At the LCBOP (force field) level, C [Fd-3m] (-1% uniaxial strain along [001]) (remark: without LO-TO splitting) shows a maximum zone-center phonon frequency (no LO-TO splitting) of 1199 cm^-1. In the lab, unstrained C (diamond, Fd-3m) shows a highest zone-centre phonon of 1332 cm⁻¹ (single crystal, T2g, Raman).
At the SevenNet-0 (machine-learned potential) level, MgHf2Ti intermetallic [Pmm2] (remark: without LO-TO splitting) shows a maximum zone-center phonon frequency (no LO-TO splitting) of 211 cm^-1.
At the PET-OMat-S (machine-learned potential) level, gold silicide (Au3Si) [Fm-3m] (remark: without LO-TO splitting) shows a maximum zone-center phonon frequency (no LO-TO splitting) of 117 cm^-1.
At the PET-OMat-S (machine-learned potential) level, NbOs2 intermetallic [Fd-3m] (remark: without LO-TO splitting) shows a maximum zone-center phonon frequency (no LO-TO splitting) of 240 cm^-1.
At the GGA-PBEsol level, Ga2S2Te [I41md] (remark: without LO-TO splitting) shows a maximum zone-center phonon frequency (no LO-TO splitting) of 377 cm^-1.
According to GGA-PBEsol, TiTaRuAl intermetallic [P4mm] (remark: without LO-TO splitting) has a maximum zone-center phonon frequency (no LO-TO splitting) of 291 cm^-1.
According to PET-OMAD-S (machine-learned potential), Si2GeSb4 [P21/m] (remark: without LO-TO splitting) has a maximum zone-center phonon frequency (no LO-TO splitting) of 342 cm^-1.
At the MACE-MPA-0 (machine-learned potential) level, ordered Sn0.25Ge0.375Si0.375 [P3m1] (remark: without LO-TO splitting) shows a maximum zone-center phonon frequency (no LO-TO splitting) of 379 cm^-1.
At the GFN1-xTB (tight binding) level, ordered Ga0.25Al0.75As [Amm2] (remark: without LO-TO splitting) shows a maximum zone-center phonon frequency (no LO-TO splitting) of 344 cm^-1.
According to GGA-PBE, ordered In0.5Ga0.5BN2 [P-42m] (remark: without LO-TO splitting) has a maximum zone-center phonon frequency (no LO-TO splitting) of 883 cm^-1.
According to PET-MAD-S 1.6 (machine-learned potential), ordered Al0.5Ga0.5N [P3m1] (remark: without LO-TO splitting) has a maximum zone-center phonon frequency (no LO-TO splitting) of 712 cm^-1.
At the PBEsol+D3(BJ) level, calcium tin oxide (CaSnO2) [P4mm] (remark: doubtful: it relaxed to a cell whose proportions differ from the given one's by over 8%; without LO-TO splitting) shows a maximum zone-center phonon frequency (no LO-TO splitting) of 441 cm^-1.
According to DFT-LDA, a freestanding sheet of magnesium aluminum hydride (MgAl2H8) (remark: without LO-TO splitting) has a maximum zone-center phonon frequency (no LO-TO splitting) of 2058 cm^-1.
According to PET-MAD-S 1.6+D3(BJ) (machine-learned potential), GaBNAs [P-6m2] (on the lattice of AlBNAs) (remark: without LO-TO splitting) has a maximum zone-center phonon frequency (no LO-TO splitting) of 952 cm^-1.
According to r²SCAN, AgCuIn4 [I422] (+3% uniaxial strain along [001], other dimensions held) (remark: without LO-TO splitting) has a maximum zone-center phonon frequency (no LO-TO splitting) of 158 cm^-1.
At the PET-OMat-S (machine-learned potential) level, CsRbSnCl6 [F-43m] (remark: without LO-TO splitting) shows a maximum zone-center phonon frequency (no LO-TO splitting) of 282 cm^-1.
At the SevenNet-l3i5 (machine-learned potential) level, AgCuAl4 intermetallic [P4/mmm] (remark: without LO-TO splitting) shows a maximum zone-center phonon frequency (no LO-TO splitting) of 308 cm^-1.
At the DFT-LDA level, titanium tungsten oxide (TiWO5) [I4mm] (remark: without LO-TO splitting) shows a maximum zone-center phonon frequency (no LO-TO splitting) of 1045 cm^-1.
At the rigid-ion Morse (force field) level, ordered Sn0.5Ge0.25Si0.25O2 [I-4] (remark: without LO-TO splitting) shows a maximum zone-center phonon frequency (no LO-TO splitting) of 884 cm^-1.
At the SevenNet-0 (machine-learned potential) level, cubic CsPbCl3 (remark: without LO-TO splitting) shows a maximum zone-center phonon frequency (no LO-TO splitting) of 105 cm^-1.
At the MACE-MPA-0 (machine-learned potential) level, Ti3Co3Ge2Si [P-6] (remark: without LO-TO splitting) shows a maximum zone-center phonon frequency (no LO-TO splitting) of 409 cm^-1.
According to RPBE, Bi2P2Se3 [R-3m] (remark: without LO-TO splitting) has a maximum zone-center phonon frequency (no LO-TO splitting) of 346 cm^-1.
According to MACE-MPA-0 (machine-learned potential), ordered Cd0.5Zn0.5Te [P3m1] (remark: without LO-TO splitting) has a maximum zone-center phonon frequency (no LO-TO splitting) of 156 cm^-1.
At the SevenNet-l3i5 (machine-learned potential) level, Ni2NCl [P42] (remark: without LO-TO splitting) shows a maximum zone-center phonon frequency (no LO-TO splitting) of 841 cm^-1.